DFT results

amorphous In-Zn oxide (In:Zn = 1:2), O atom (bonded to 2 In and 3 Zn at 2.11 to 2.21 Å), defect-free, quenched sample 3
functional: HSE06 on r2SCAN geometries
remark: such values missed their lab check; a learned potential made the glass
¹⁷O NMR quadrupolar coupling parameter C_Q: -1.74 MHz

HCl on Al/Ir-terminated IrAl(110) with 7.8 preadsorbed Cl atoms/nm², 1.02 nm² cell
functional: rev-vdW-DF2
net atoms-in-molecules (AIM) charge of the adsorbate: -0.01 e
ΔΦ (after minus before adsorption): 0.35 eV
highest harmonic vibrational frequency of the adsorbate: 2740 cm⁻¹

short-circuited metal-insulator-metal stack (metal: Pt(111), insulator: wurtzite AlN(0001)), 8 cation planes thick, fcc Pt strained to fit the film, abrupt single-domain model, with 1 N removed and 1 O added for each outermost cation at its top interface, polarized away from the top interface
functional: PBEsol with a finer k-mesh on r2SCAN+rVV10 geometries
remark: not checked against measurements; an electrode reconstructed; an electrode reconstructed in the reference capacitor; includes any change in the interface's reconstruction
uncorrected N-exchange energy of the interface with respect to the stoichiometric interface, N2 and O2 at 0 K: -2.99 eV per N replaced

4-atom Zn cluster on the Cu(111) surface, unreacted with the surface
functional: RPBE
remark: the same calculation in r2SCAN+rVV10 missed its lab check; a larger cell may hold a lower, longer shape
flat-lying to heaped or upright conversion energy: 0.12 eV

reaction NiO(tmeda)* → Ni(tmeda)* + O* on Ni(111), tmeda: tetramethylethylenediamine
functional: harmonic transition-state theory on optB88-vdW//rev-vdW-DF2
remark: the same calculation in rev-vdW-DF2 missed its lab check on barriers; the saddle has no imaginary mode on a rigid slab
lg(k_fwd/s⁻¹) at 200 °C: 12.4
lg(k_fwd/s⁻¹) at 300 °C: 12.4
lg(k_fwd/s⁻¹) at 400 °C: 12.5
log₁₀(k_−1/s⁻¹), reverse step, per site with θ = 1 for each reacting adsorbate, T = 300 °C: 12.0

a-InGaZnO4 with 6.9 surface OH sites per nm², loss peak (mostly the O-H stretch of hydrogen-bonded OH bonded to Ga and In) in the infrared difference spectrum (after less before, reacting groups only, field normal to the surface, 20 cm-1 line width) of the step O-AlCl2* + H2O → O-AlCl(OH)* + HCl (earlier: AlCl3 monomer binds at O-H and loses Cl as HCl), 1.2 nm² cell
functional: r2SCAN+rVV10
remark: such values missed their lab check in r2SCAN+rVV10; one small patch, and a learned potential made the glass; noisy force constants; the product may have lower forms
harmonic vibrational frequency: 3340 cm⁻¹

gas-phase conversion of Al(C2H5)3 to Al(CH3CH2O)(C2H5)2 via protonolysis by CH3CH2OH with release of C2H6
functional: PW6B95-D3(BJ)//ωB97X-D3(BJ)
remark: the same calculation in ωB97M-V missed its lab check on activation energies
enthalpic barrier at 298 K from infinitely separated reactants along the singlet reaction path: -27.0 kJ/mol

amorphous indium-zinc oxide (1:1 In:Zn), O atom (neighbours Zn at 1.85 Å (which has 3 O), Zn at 2.01 Å (4 O), Zn at 2.07 Å (4 O), In at 2.09 Å (5 O); 3.67 Å from the defect) at an O vacancy (charge +2; the missing O was bonded to 1 In and 2 Zn; nearest metals Zn at 2.0 Å, In at 2.1 Å, Zn at 2.4 Å, Zn at 3.4 Å and Zn at 3.4 Å)
functional: LAK with a full core hole on r2SCAN geometries
remark: such values missed their lab check; a learned potential made the glass; includes a lasting rearrangement of the glass
chemical shift of the O K absorption edge onset vs. the same atom with the defect absent: -0.37 eV
E_centroid(with defect) − E_centroid(without defect) for the same atom's O K-edge absorption: 0.06 eV

aqueous cleavage of the Si-O bond of SiH2(SiH3)-OH (a cluster model of silicon) by water (helped by H3PO4), 3 further explicit waters, etchant at 1 mol/L, associative path
functional: ωB97M-V/C-PCM//B3LYP-D4
remark: this method missed its lab check
complexation free energy at 25 °C (reactant complex minus separated reactants): 28.6 kJ/mol
free energy of the adduct intermediate relative to the isolated reactants at 25 °C: 67.5 kJ/mol
G(TS2) − G(separated reactants) for Si–O bond breaking with H transfer at 25 °C: 70.7 kJ/mol
product-complex free energy at 25 °C, referenced to the free reactants: 21.9 kJ/mol

α-cristobalite SiO2(101) with 4.9 single silanols per nm², reaction O-Ni(iPr-amd)* + N2H4 → O-Ni(NHNH2)* + HiPr-amd (co-reactant's ligand exchange; following O-H* + Ni(iPr-amd)2 → O-Ni(iPr-amd)* + HiPr-amd; the grafted Ni is bonded to one O and one OH of the surface; iPr-amd = N,N'-diisopropylacetamidinato), 1.63 nm² cell
functional: HSE06-D3(BJ)//r2SCAN+rVV10
remark: not checked against measurements; the reference surface isn't in its lowest form; the reference surface relaxed to a lower form; the surface rearranged as it relaxed
reactant adsorption energy (negative if bound): -0.98 eV
energy of reaction between isolated reactants and isolated products: 1.59 eV
reaction energy for the lowest-energy site found, between separated reactants and separated products: 0.82 eV
pre-desorption reaction energy, from separated reactants to adsorbed products: -0.13 eV
desorption energy of the volatile product: 1.71 eV

amorphous In-Ga oxide (In:Ga = 1:1), O atom (bonded to 2 In and 1 Ga at 2.00 to 2.13 Å), defect-free, quenched sample 7
functional: HSE06 on r2SCAN geometries
remark: such values missed their lab check; a learned potential made the glass
¹⁷O NMR quadrupolar coupling parameter C_Q: 3.87 MHz

cubic diamond (carbon), Tc at a substitutional site, charge +1, spin 1, about Td symmetry, nucleus: C with 4 C at 1.51 to 1.56 Å, 2.58 Å from the atom with the most spin, mean of 12 alike
functional: r2SCAN on HSE06 geometries
Voronoi spin population of the atom: 0.027 electrons